Simulation summary

r²SCAN+rVV10 predicts that Cs3NbS4 (space group No. 62) has a total magnetic moment per atom of 0.00 μ_B/atom.
r²SCAN+rVV10 gives Fr4HgSb2 (space group R-3m) a total magnetic moment per atom of 0.00 μ_B/atom.
r2SCAN meta-GGA predicts that Th2TaReN6 (space group P21/c) has a total magnetic moment per atom of 0.00 μ_B/atom.
r²SCANh predicts that Ca6Sn5Si7O30 (space group P-1) has a total magnetic moment per atom of 0.00 μ_B/atom.
r2SCAN meta-GGA gives EuYScZrO6 (space group No. 4) (remark: the magnetic order is undecided) a total magnetic moment per atom of 0.70 μ_B/atom.
r²SCAN+U gives K4Co3FeO8 (space group No. 81) a total magnetic moment per atom of 0.06 μ_B/atom.
r²SCAN+rVV10 predicts that Na2CdGeSe4 (space group No. 82) has a total magnetic moment per atom of 0.00 μ_B/atom.
DFT (PBE) predicts that Si3N4 (space group R3c) has a total magnetic moment per atom of 0.00 μ_B/atom.